crystal & space group & case & theory & remark & result \\
\hline
BN & F-43m & Co on B's site, charge +1, spin 1/2, about Cs symmetry, nucleus: N with 4 B at 1.54 to 1.57 Å, 3.97 Å from the atom with the most spin & DFT-HSE06 & - & ¹⁴N isotropic hyperfine coupling constant 4.17 MHz; nitrogen-14 anisotropic hyperfine parameter (A∥ − a)/2 0.91 MHz; C$_{Q}$(¹⁴N) -0.30 MHz; EFG asymmetry parameter η 0.44; Voronoi spin population of the atom 0.013 electrons; site-projected net spin of s character (PAW sphere) 0.002 electrons \\
wurtzite AlN & - & H-Li pair ($\mathrm{H_{i}}$–$\mathrm{Li_{Al}}$), charge 0, spin 1/2, about Cs symmetry, nucleus: N with 3 Al at 1.89 to 1.93 Å and 1 Li at 2.10 Å, with the most spin & DD-PBE0 on HSE06 geometries & - & ¹⁴N isotropic hyperfine coupling constant 19.2 MHz; nitrogen-14 anisotropic hyperfine parameter (A∥ − a)/2 35.1 MHz; C$_{Q}$(¹⁴N) 5.61 MHz; Voronoi spin population of the atom 0.749 electrons \\
wurtzite GaN & P63mc & Li on Ga's site next to interstitial Be, charge +1, spin 1/2, about Cs symmetry, nucleus: N with 1 Li at 1.93 Å and 3 Ga at 1.95 to 2.03 Å, with the most spin & DD-PBE0 on HSE06 geometries & - & ¹⁴N isotropic hyperfine coupling constant 22.1 MHz; nitrogen-14 anisotropic hyperfine parameter (A∥ − a)/2 33.8 MHz; C$_{Q}$(¹⁴N) 4.03 MHz; Voronoi spin population of the atom 0.713 electrons \\
beta-Si$_{3}$N$_{4}$ & P6$_{3}$/m, #176 & Ag at an interstitial site ($\mathrm{Ag_{i}}$), charge -2, spin 1/2, about Cs symmetry, nucleus: N with 3 Si at 1.67 to 1.74 Å, 3.98 Å from the atom with the most spin & PBEsol on HSE06 geometries & this charge is never the stable one & ¹⁴N isotropic hyperfine coupling constant 6.67 MHz; nitrogen-14 anisotropic hyperfine parameter (A∥ − a)/2 0.60 MHz; C$_{Q}$(¹⁴N) -1.37 MHz; Voronoi spin population of the atom 0.012 electrons \\
Si2N2O & Cmc21 & B on Si's site next to N on O's site, charge 0, spin 1, about C1 symmetry, nucleus: N with 1 B at 1.56 Å and 2 Si at 1.73 Å, 2.45 Å from the atom with the most spin & PBEsol on HSE06 geometries & - & ¹⁴N isotropic hyperfine coupling constant 7.81 MHz; nitrogen-14 anisotropic hyperfine parameter (A∥ − a)/2 4.02 MHz; C$_{Q}$(¹⁴N) -1.55 MHz; Voronoi spin population of the atom 0.157 electrons \\